hybrid DFT (HSE06) gives wurtzite GaN with Zn on 4.17% of the cation sites and Si on 4.17% of the cation sites (stress-free, one quasi-random Ga44Zn2Si2N48 cell) (remark: the same calculation in r2SCAN+rVV10 missed its lab check) a high-frequency dielectric constant perpendicular to the c axis of 5.05 and an εzz^∞ (z ∥ c) of 5.20.
hybrid DFT (HSE06) gives Be on Mo's site in 2H-MoS2 (space group P63/mmc) a nearest-neighbour Be–S distance, charge state 0 of 2.02 angstrom, a Be dopant offset from the lattice site at q = 0 of 0.80 angstrom, a nearest-neighbour Be–S distance, charge state -1 of 2.02 angstrom, a Be dopant offset from the lattice site at q = -1 of 0.80 angstrom, a nearest-neighbour Be–S distance, charge state -2 of 2.03 angstrom and a Be dopant offset from the lattice site at q = -2 of 0.74 angstrom.